Simulation summary

PET-MAD-S 1.6 (machine-learned potential) gives a neutral Zr-site vacancy (site 1 of 2) in TiZr<sub>2</sub>HfN<sub>4</sub> in #25 (32-site supercell, all Δμ = 0 relative to the elemental phases) an E<sub>f</sub> of 4.8 eV.

PET-OMat-S (machine-learned potential) predicts that a neutral C interstitial in PtCuAl4 in R-3m (24-atom cell, from the pure elements) has an E<sub>f</sub> of 2.3 eV.

DFT (r2SCAN) gives a neutral Al-site vacancy in AlPSe<sub>4</sub> in #5 (36-site supercell, all Δμ = 0 relative to the elemental phases) (remark: doubtful: it includes the strain energy of another functional's geometry) an E<sub>f</sub> of 4.0 eV.

SevenNet-l3i5 (machine-learned potential) gives a neutral O vacancy (site 3 of 3) in NbTi3O8 in Cmmm (24-atom cell, from the pure elements) an E<sub>f</sub> of 5.0 eV.